First-principles data

| Crystal | Symmetry | Case | Method | Remark | Result |
|---|---|---|---|---|---|
| Cd4 Hg1 Se4 Te1 | Imm2, orthorhombic | in the HgZn$_4$Se$_4$Te lattice | r2SCAN | without LO-TO splitting | highest phonon wavenumber at q = 0 (without LO–TO splitting) 247 1/cm |
| Cd2 Hg1 Mg2 Te5 | R3m, rhombohedral | - | r2SCAN | without LO-TO splitting | highest phonon wavenumber at q = 0 (without LO–TO splitting) 272 1/cm |
| Hg2Zn3SSe4 | R3m | +2.4% biaxial strain in the (11-20) plane | r2SCAN | - | cell length a 4.155 Å; c-axis lattice parameter 51.96 Å; ρ 6.201 g/cm³; average nearest-neighbor distance ⟨d$_{NN}$⟩ 2.499 Å; distance from sulfur to the closest atom in its first coordination shell 2.343 Å; longest S bond length in the first coordination shell 2.582 Å |
| Ag2AlBS4 | I-4 | - | PBEsol | - | θ$_D$ from elastic constants 298.9 K |
| Au3 Cs1 Rb2 Sb2 | R$\bar{3}$m, rhombohedral | - | PBEsol+D3 | - | hole conductivity effective mass (directional harmonic mean) 0.438 mₑ |
| I6 Pb2 V1 | C2/m, monoclinic | in the VSn$_2$I$_6$ lattice | HSE06 | - | largest single-site spin moment (m$_{max}$) 2.828 μB |
| Ge1 O4 Zr1 | Cmmm, orthorhombic | - | PBEsol | - | m$_e$* 0.37 mₑ |
| Ge1 O8 Si2 Ti1 | Immm, orthorhombic | - | r2SCAN | - | cell volume per atom 8.8 Å³ per atom |
| Mg2 Nb2 O7 | C2/m, monoclinic | - | PET-OMAD-S (machine-learned potential) | without LO-TO splitting | highest phonon wavenumber at q = 0 (without LO–TO splitting) 904 1/cm |
| Hg1 N2 W1 | P6$_3$/mmc, hexagonal | - | PET-OMAD-S (machine-learned potential) | - | formation enthalpy 0.03 eV/atom |
| Cu2 Ga1 Ni2 Zr1 | Imm2, orthorhombic | (001)-plane biaxial strain: -0.5% | PET-OMat-S (machine-learned potential) | - | minimum optical phonon frequency ω$_{min}$ at the Γ point (imaginary modes negative) 52.47 1/cm |
| Ba2LaTaO6 | I4/m | - | GW (G₀W₀@HSE06) | - | calculated E$_g$ (direct) 5.657 eV |